Simulation summary

With r²SCAN+DMFT at 600 K with a fixed double counting, we obtain for Mo3MnB4 (molybdenum manganese boride) (#6) a relative change in resistivity for a tenfold reduction in the assumed scattering rate of 26 %, a DMFT power factor in the paramagnetic state at 600 K of 0.0 μW/(cm K²) and an electronic contribution to the thermal conductivity of the paramagnetic phase at 600 K (DMFT) of 21.1 W/(m·K).